| Crystal | Space group | System | Method | Remark | Result |
|---|---|---|---|---|---|
| α-cristobalite SiO2(101) with 4.9 single silanols per nm² | - | C atom (in C8H19HfN2O2; bonded to 3 H and C; C-C 1.49 Å) of the adsorbed product of the step O-Hf(NEtMe)3* + AcOH → O-Hf(NEtMe)2(OAc)* + HNEtMe (earlier: Hf(NEtMe)4 binds at O-H and loses NEtMe as HNEtMe), coverage 0.61 per nm² | HSE06 ΔSCF on r²SCAN+rVV10 geometries | its lab check passed, but had no case like this; the product may have lower forms | BE(C 1s) relative to E_vac of the surface prior to adsorption (single-line experimental calibration) 291.18 eV |
| SiO2 on strained Si0.75Ge0.25(110), lattice-matched in-plane to Si | - | Si dangling bond (backed by three Si, a centre of the Pb family) with added NH2 near the interface, located in Si0.75Ge0.25, interface 2 at a distance of 0.8 Å | r2SCAN | one site in one model; the site was built around H, so may be tight; a lower structure may be missing; its depth differs with its charge; not checked against measurements | Eb (positive if bound) relative to an isolated NH2 radical at fixed charge 0 3.28 eV; binding energy (bound if positive) w.r.t. the free NH2 radical, p-type limit with EF at the VBM of Si0.75Ge0.25 3.28 eV; E_bind (gas-phase NH2 radical reference, >0 = bound), EF at midgap of Si0.75Ge0.25 3.28 eV; NH2 dissociation energy to the free NH2 radical, Fermi level at the conduction-band edge of Si0.75Ge0.25 3.28 eV |
| molybdenum monophosphide | P-6m2 | brittle cleavage parallel to the (10-11) crystallographic plane, isostructural with WC, split between atomic planes initially 1.75 Å apart, exposing Mo on one face and P on the opposite face | r2SCAN | - | broken-bond density 21.9 per nm²; longitudinal elastic constant normal to the plane 461 GPa |
| SiH4 adsorbed on Si-terminated IrSi(011) (axes b < a < c) precovered with 2.5 CH2CHCH2 per nm² | - | in-plane cell area 1.57 nm² | RPBE//rev-vdW-DF2 | the same calculation in rev-vdW-DF2 missed its lab check on clean surfaces; an adsorbed state may be short-lived | E_ads − E_ads(clean surface), positive if weaker 0.02 eV |